Calculated properties

Crystal	Symmetry	Case	Theory	Remark	Result	expt.
Cu2InBSe4	Ama2, #40	-	DFT-r2SCAN	-	reflectance at 589 nm 29.10 %; refractive index at 589 nm 3.197; Im(ñ) at 589 nm 0.649; refractive index at 193 nm 2.270; Im(ñ) at 193 nm 1.862	-
Ba2BiTaO6	R-3	at 6 GPa	G0W0+BSE	-	reflectance at 589 nm 17.79 %; refractive index at 589 nm 2.459	-
CeAu2Sn2	I4/mmm, #139	-	DFT-PBEsol	-	reflectance at 589 nm 55.27 %; refractive index at 589 nm 3.104; Im(ñ) at 589 nm 3.304; Im(ñ) at 193 nm 1.878	-
B2 NiTi	Pm-3m	at 8 GPa	DFT (LDA)	-	reflectance at 589 nm 33.85 %; refractive index at 589 nm 3.059; Im(ñ) at 589 nm 1.422; refractive index at 193 nm 0.761; Im(ñ) at 193 nm 1.989	-
In5BAs6	Pm, #6	(001)-plane biaxial strain: -1%	DFT-PBEsol	-	reflectance at 589 nm 39.38 %; refractive index at 589 nm 3.914; Im(ñ) at 589 nm 1.295; refractive index at 193 nm 1.049; Im(ñ) at 193 nm 2.409	-
FeAg3F7	Cmmm, #65	-	DFT-PBEsol	-	reflectance at 589 nm 1.726 %; refractive index at 589 nm 1.223; Im(ñ) at 589 nm 0.191; refractive index at 193 nm 1.602; Im(ñ) at 193 nm 0.455	-
NiAuAl4	P3m1, #156	lattice parameters set to NiCuAl4 values	DFT-PBEsol	-	reflectance at 589 nm 69.64 %; refractive index at 589 nm 2.581; Im(ñ) at 589 nm 4.602; refractive index at 193 nm 0.782; Im(ñ) at 193 nm 2.148	-
stannite-type Cu2HgSnSe4	-	(001)-plane biaxial strain: -2%	DFT-r2SCAN	-	reflectance at 589 nm 28.91 %; refractive index at 589 nm 2.834; Im(ñ) at 589 nm 1.116; refractive index at 193 nm 1.978; Im(ñ) at 193 nm 1.777	-
MnFe4Pd2Ni	P4/mmm, #123	uniaxial strain ∥ [100]: -1.2%	DFT-r2SCAN	-	reflectance at 589 nm 59.60 %; refractive index at 589 nm 2.970; Im(ñ) at 589 nm 3.694; refractive index at 193 nm 1.109; Im(ñ) at 193 nm 1.749	-
Ti4N3	I4/mmm	at 10 GPa	DFT-PBEsol	-	reflectance at 589 nm 56.12 %; refractive index at 589 nm 2.639; Im(ñ) at 589 nm 3.288; refractive index at 193 nm 2.019; Im(ñ) at 193 nm 1.800	-
Ti2Ag5	I4/mmm, #139	-	DFT-r2SCAN	-	reflectance at 589 nm 73.22 %; refractive index at 589 nm 2.119; Im(ñ) at 589 nm 4.683; refractive index at 193 nm 0.980; Im(ñ) at 193 nm 1.736	-
Ba2AgGa2O6	C2/m, #12	-	DFT-r2SCAN	-	reflectance at 589 nm 12.28 %; refractive index at 589 nm 2.074; Im(ñ) at 589 nm 0.086; refractive index at 193 nm 2.023; Im(ñ) at 193 nm 0.743	-
HfZrTiWS8	P2/m, #10	-	rev-vdW-DF2	-	reflectance at 589 nm 36.67 %; refractive index at 589 nm 2.411; Im(ñ) at 589 nm 1.896; refractive index at 193 nm 1.946; Im(ñ) at 193 nm 1.921	-
ordered Ga1.5Al1.5N2As	P3m1, #156	-	DFT-PBEsol	doubtful	reflectance at 589 nm 15.30 %; refractive index at 589 nm 2.209; Im(ñ) at 589 nm 0.368	-
CrRhNi2	F222	+2.4% biaxial strain in the (001) plane, other dimensions held	DFT-r2SCAN	-	reflectance at 589 nm 64.42 %; refractive index at 589 nm 2.714; Im(ñ) at 589 nm 4.089; refractive index at 193 nm 0.813; Im(ñ) at 193 nm 2.031	-
PrRhNiGeSb	P4/nmm	on the lattice of PrRhNiSnSb	DFT-PBEsol	-	reflectance at 589 nm 50.29 %; refractive index at 589 nm 2.720; Im(ñ) at 589 nm 2.837; refractive index at 193 nm 1.733; Im(ñ) at 193 nm 2.215	-
Ti2TaVN2	P4mm, #99	-	DFT-r2SCAN	-	reflectance at 589 nm 53.62 %; refractive index at 589 nm 2.839; refractive index at 193 nm 1.670	-
Au4Hf2Se5S	Pm	-	DFT (LDA)	-	reflectance at 589 nm 42.62 %; refractive index at 589 nm 3.713; refractive index at 193 nm 1.831; Im(ñ) at 193 nm 1.769	-
Ca2RhZnO6	C2/m, #12	at 5 GPa	DFT-PBEsol	-	reflectance at 589 nm 16.83 %; refractive index at 589 nm 1.644; Im(ñ) at 589 nm 0.957; refractive index at 193 nm 1.667; Im(ñ) at 193 nm 0.718	-
ScCuNiGe2	I-4m2, #119	lattice parameters set to YCuNiGe2 values	DFT-PBEsol	-	reflectance at 589 nm 47.98 %; refractive index at 589 nm 3.039; Im(ñ) at 589 nm 2.656; refractive index at 193 nm 1.335; Im(ñ) at 193 nm 2.486	-
La2Ir3RhGe4	P-4m2, #115	at 20 GPa	DFT-PBEsol	-	reflectance at 589 nm 51.98 %; Im(ñ) at 589 nm 2.998; refractive index at 193 nm 2.133; Im(ñ) at 193 nm 1.837	-
lead sulfide	I4/mmm, #139	-	DFT-HSE06	-	reflectance at 589 nm 44.78 %; refractive index at 589 nm 4.822; refractive index at 193 nm 0.863; Im(ñ) at 193 nm 2.045	PbS (Fm-3m): refractive index = 4.19 (at 6000 nm)
Hf2ZrSiSe8	P-42m, #111	-	DFT-r2SCAN	-	reflectance at 589 nm 40.56 %; refractive index at 589 nm 3.976; Im(ñ) at 589 nm 1.413; refractive index at 193 nm 1.541; Im(ñ) at 193 nm 2.051	-
Ru2Pd3Pt3	C222, #21	-	DFT-PBEsol	-	reflectance at 589 nm 76.63 %; refractive index at 589 nm 2.579; Im(ñ) at 589 nm 5.597; refractive index at 193 nm 0.968; Im(ñ) at 193 nm 1.635; lowest optical phonon frequency at Γ (imaginary shown as negative) 82.72 cm-1	-